Compound & Symmetry & Method & Result \\
\hline
Rb4Au3 & I-43d & DFT (r2SCAN) & formation energy from the elements -0.26 eV atom⁻¹ \\
LiGaF3 & P-1 & DFT (r2SCAN) & density 3.54 g/cm³; energy above the lowest-energy combination of other phases 27 meV atom⁻¹; cohesive energy (E_coh) 4.22 eV atom⁻¹ \\
ScGa & Cmcm & DFT-PBEsol & density 4.91 g/cm³; electronic density of states at the Fermi level N(EF) 0.90 per eV per atom \\
ordered BaHf0.5Zr0.5O3 & P4/mmm & DFT (r2SCAN) & min ω_opt(Γ) 84 cm⁻¹; max. Gamma-point phonon frequency (incl. LO/TO splitting) 777 cm⁻¹ \\